Formula, System, Functional, Remark, Result
"In-Ga-Zn oxide (amorphous, 2:3:1 metal atomic ratio)", "O atom (bonded to 1 In, 1 Ga and 1 Zn; to 1 In, 1 Ga and 2 Zn without the defect; 2.85 Å from the defect) at an O vacancy holding one H (charge +1; as H on metal; the missing O was bonded to 2 In and 2 Ga; nearest metals Ga at 1.9 Å, In at 2.3 Å, Ga at 2.5 Å, In at 2.8 Å and Ga at 3.6 Å)", HSE06 on r²SCAN geometries, such values missed their lab check; a learned potential made the glass, quadrupole coupling C_Q of ¹⁷O 5.41 MHz
amorphous Ga-Zn mixed oxide with a molar Ga-to-Zn ratio of 1:2, "O atom (bonded to 1 Ga and 3 Zn at 1.89 to 2.04 Å), sample 3, generated by quenching, no defect introduced", DFT-r2SCAN, such values missed their lab check; a learned potential made the glass, quadrupole coupling C_Q of ¹⁷O -2.56 MHz; field-gradient asymmetry η 0.22
"In-Ga-Zn oxide (amorphous, 1:3:6 metal atomic ratio)", "O atom (neighbours Ga at 1.82 Å (which has 4 O), Zn at 1.91 Å (4 O), In at 2.08 Å (4 O); 3.29 Å from the defect) at an O vacancy holding two H (charge 0; as two H on metals; the missing O was bonded to 4 Zn; nearest metals Zn at 1.8 Å, Zn at 2.1 Å, Zn at 2.4 Å, Zn at 2.8 Å and Ga at 3.4 Å)", HSE06 on r²SCAN geometries, such values missed their lab check; a learned potential made the glass, quadrupole coupling C_Q of ¹⁷O 5.34 MHz; field-gradient asymmetry η 0.13
amorphous In-Ga oxide (In:Ga = 1:1), "O atom (neighbours In at 2.04 Å (which has 6 O), In at 2.08 Å (7 O), In at 2.10 Å (3 O); 2.97 Å from the defect) at an O vacancy with one H 2.5 Å away (charge -1; as H on metal; the missing O was bonded to 3 In; the metals nearest to the vacant site are In at 1.6 Å, In at 1.9 Å, In at 2.2 Å, Ga at 3.2 Å and In at 3.5 Å)", HSE06 on r²SCAN geometries, "such values missed their lab check; a learned potential made the glass; metals trap two of the electrons, and in HSE06 such forms are almost never as stable as charge +1", quadrupole coupling C_Q of ¹⁷O 4.53 MHz; field-gradient asymmetry η 0.31
amorphous In-Ga-Zn oxide (In:Ga:Zn = 10:1:1), "O atom (bonded to 3 In and 1 Ga; 2.61 Å from the defect) at an O vacancy with one H 3.3 Å away (charge -1; as H on metal; the missing O was bonded to 2 Ga and 1 Zn; the metals nearest to the vacant site are Ga at 1.6 Å, In at 2.0 Å, Ga at 2.2 Å, Zn at 3.3 Å and In at 3.7 Å)", HSE06 on r²SCAN geometries, "such values missed their lab check; a learned potential made the glass; it may ionize in a larger cell; metals trap two of the electrons, and in HSE06 such forms are almost never as stable as charge +1; includes a lasting rearrangement of the glass", quadrupole coupling C_Q of ¹⁷O -3.90 MHz
amorphous In-Ga-Zn oxide (In:Ga:Zn = 2:1:2), "O atom (bonded to 2 In and 2 Zn at 1.90 to 2.19 Å), defect-free, quenched sample 7", HSE06 on r²SCAN geometries, such values missed their lab check; a learned potential made the glass, quadrupole coupling C_Q of ¹⁷O 4.49 MHz
amorphous InGaZnO4 (cooled at 3 K/ps), "O atom (bonded to 1 In and 3 Zn at 1.97 to 2.08 Å), defect-free, quenched sample 6", DFT-r2SCAN, such values missed their lab check; a learned potential made the glass, quadrupole coupling C_Q of ¹⁷O -2.58 MHz; field-gradient asymmetry η 0.63
amorphous In-Ga-Zn oxide (In:Ga:Zn = 1:3:2), "O atom (bonded to 1 In, 1 Ga and 1 Zn at 1.81 to 2.16 Å), defect-free, quenched sample 6", HSE06 on r²SCAN geometries, such values missed their lab check; a learned potential made the glass, quadrupole coupling C_Q of ¹⁷O 5.45 MHz
amorphous In-Ga-Zn oxide (In:Ga:Zn = 1:4:1), "O atom (bonded to 3 Ga; 3.52 Å from the defect) at an O vacancy holding one H (charge -1; as H on metal; the missing O was bonded to 2 Ga and 1 Zn; nearest metals Ga at 1.3 Å, Ga at 1.7 Å, Zn at 2.1 Å, Ga at 3.0 Å and Ga at 3.5 Å)", LAK on r²SCAN geometries, "such values missed their lab check; a learned potential made the glass; metals trap two of the electrons, and in HSE06 such forms are almost never as stable as charge +1", quadrupole coupling C_Q of ¹⁷O 5.80 MHz
"In-Ga-Zn oxide (amorphous, 1:1:2 metal atomic ratio)", "O atom (bonded to 2 Ga and 1 Zn; 3.29 Å from the defect) at an O vacancy (charge +2; the missing O was bonded to 1 In, 1 Ga and 1 Zn; nearest metals In at 2.2 Å, Ga at 2.3 Å, Zn at 2.4 Å, Zn at 3.2 Å and Zn at 3.3 Å)", HSE06 on r²SCAN geometries, such values missed their lab check; a learned potential made the glass, quadrupole coupling C_Q of ¹⁷O 3.21 MHz
amorphous In2O3 (a-In2O3), "O atom (bonded to 4 In at 2.20 to 2.38 Å), sample 6, generated by quenching, no defect introduced", HSE06 on r²SCAN geometries, such values missed their lab check; a learned potential made the glass, quadrupole coupling C_Q of ¹⁷O -2.03 MHz
amorphous Ga-Zn mixed oxide with a molar Ga-to-Zn ratio of 2:1, "O atom (bonded to 1 Ga and 2 Zn; 3.74 Å from the defect) at an O vacancy (charge 0; the missing O was bonded to 2 Ga and 1 Zn; nearest metals Ga at 1.5 Å, Ga at 1.6 Å, Zn at 1.6 Å, Zn at 3.7 Å and Ga at 3.8 Å)", LAK on r²SCAN geometries, such values missed their lab check; a learned potential made the glass, quadrupole coupling C_Q of ¹⁷O 6.06 MHz
amorphous In-Zn mixed oxide with a molar In-to-Zn ratio of 1:3, "O atom (bonded to 1 In and 3 Zn; 3.17 Å from the defect) at an O vacancy holding one H (charge -1; as H on metal; the missing O was bonded to 2 In and 2 Zn; nearest metals Zn at 1.9 Å, In at 1.9 Å, Zn at 2.1 Å, In at 2.4 Å and Zn at 2.7 Å)", HSE06 on r²SCAN geometries, "such values missed their lab check; a learned potential made the glass; it may ionize in a larger cell; metals trap two of the electrons, and in HSE06 such forms are almost never as stable as charge +1", quadrupole coupling C_Q of ¹⁷O 1.33 MHz
"In-Ga-Zn oxide (amorphous, 3:1:1 metal atomic ratio)", "O atom (of a hydroxyl; neighbours Ga at 1.93 Å (which has 4 O), Zn at 2.08 Å (5 O), In at 2.22 Å (6 O); H at 1.015 Å; 1.01 Å from the defect) at interstitial H (charge -1; as a hydroxyl; nearest metals Ga at 2.4 Å, Zn at 2.5 Å, In at 2.6 Å, In at 2.8 Å and In at 2.9 Å)", HSE06 on r²SCAN geometries, "such values missed their lab check; a learned potential made the glass; it may ionize in a larger cell; metals trap two of the electrons, and in HSE06 such forms are almost never as stable as charge +1; includes a lasting rearrangement of the glass", quadrupole coupling C_Q of ¹⁷O -3.43 MHz; field-gradient asymmetry η 0.56
amorphous In-Zn mixed oxide with a molar In-to-Zn ratio of 1:5, "O atom (bonded to 1 In and 2 Zn; 1.55 Å from the defect) at interstitial H (charge -1; as a hydroxyl; nearest metals Zn at 2.4 Å, Zn at 2.6 Å, Zn at 2.7 Å, Zn at 2.9 Å and Zn at 3.0 Å)", HSE06 on r²SCAN geometries, "such values missed their lab check; a learned potential made the glass; it may ionize in a larger cell; metals trap two of the electrons, and in HSE06 such forms are almost never as stable as charge +1", quadrupole coupling C_Q of ¹⁷O 3.13 MHz
"In-Ga-Zn oxide (amorphous, 3:2:1 metal atomic ratio)", "O atom (bonded to 1 In and 2 Ga; to 2 In and 2 Ga without the defect; 3.22 Å from the defect) at interstitial H (charge -1; as a hydroxyl; nearest metals Ga at 2.4 Å, In at 2.8 Å, In at 3.0 Å, In at 3.2 Å and Ga at 3.2 Å)", LAK on r²SCAN geometries, "such values missed their lab check; a learned potential made the glass; it may ionize in a larger cell; metals trap two of the electrons, and in HSE06 such forms are almost never as stable as charge +1; includes a lasting rearrangement of the glass", quadrupole coupling C_Q of ¹⁷O 4.50 MHz